Calculated properties

When the band of the bend of OH bonded to Si (mixed with the Si-O stretch of OH bonded to Si; the higher in wavenumber of 2 such; one mode per cell) at the reacting site after the step O-HfCl3* + HCOOH → O-HfCl2(O2CH)* + HCl (earlier: HfCl4 binds at O-H and loses Cl as HCl) on alpha-cristobalite SiO2 (101) surface carrying 4.9 × 10¹⁴ single silanols/cm² (simulation cell of 1.6 nm²) is calculated with r2SCAN+rVV10 (remark: the product may have lower forms), the assigned motion's contribution to the vibrational band is 66 %.

When the band of the bend of CH bonded to two C and Ru (mixed with the bend of CH bonded to two C; the 3rd highest in wavenumber of 6 such; 2 modes per cell) at the reacting site before the step C5H5* + H* → CpH (earlier: CpH dissociates at a bond to H) on bare (0001)-oriented Ru (simulation cell of 1.0 nm²) is calculated with r2SCAN+rVV10, the assigned motion's contribution to the vibrational band is 62 %.

When the band of the skeletal bend at C bonded to two C and N (mixed with the skeletal bend at CH bonded to two C; the 2nd highest in wavenumber of 3 such; one mode per cell) at the reacting site after the step OH* + aniline → NHPh* + H2O on hydroxylated monoclinic HfO2(-111) with terminal and bridging OH densities of 2.3 and 2.3 nm⁻² respectively (simulation cell of 1.3 nm²) is calculated with r2SCAN+rVV10 (remark: the product may have lower forms), the assigned motion's contribution to the vibrational band is 35 %.

When the band of the bend of SiH bonded to C and two Cl (2 modes per cell) at the reacting site after the step SiH2Cl2(g) → SiHCl2* + H* (at the two atoms of one dimer (bare Si and bare C)) on clean Si(001)-(2×1) surface (simulation cell of 2.4 nm²) is calculated with r2SCAN+rVV10 (remark: the product may have lower forms), the assigned motion's contribution to the vibrational band is 79 %.

When the band of the rock of NH2 bonded to Si (the lower in wavenumber of 2 such; one mode per cell) at the reacting site after the step N-MoF5* + NH3 → N-MoF4(NH2)* + HF (earlier: MoF6 binds at N-H and loses F as HF; one surface proton had also moved) on NH2/NH-terminated β-Si3N4(0001) (6.0 NH2 nm⁻², 6.0 NH nm⁻²) (simulation cell of 1.5 nm²) is calculated with r2SCAN+rVV10 (remark: the product may have lower forms), the assigned motion's contribution to the vibrational band is 78 %.

When the band of the torsion of OH bonded to Ga (mixed with the Ga-O stretch of OH2 bonded to Ga; the 3rd highest in wavenumber of 4 such; one mode per cell) on GaN(0001) slab with its topmost Ga atoms present as 75% Ga–OH and 25% Ga–H2O (simulation cell of 1.0 nm²) is calculated with r2SCAN+rVV10 (remark: the slab has an unscreened polarization field), the assigned motion's contribution to the vibrational band is 63 %.

When the band of the skeletal bend at N bonded to two C, Ge and Hf (mixed with the Ge-N stretch of N bonded to two C, Ge and Hf; skeletal bend at Hf bonded to two Ge and three N; one mode per cell) at the reacting site after the step Hf(NMe2)4 → Hf(NMe2)3* + NMe2* on bare Ge(100), with buckled dimers (p(2×2)) (1.3 nm² cell) is calculated with r2SCAN+rVV10 (remark: the product may have lower forms), the assigned motion's contribution to the vibrational band is 33 %.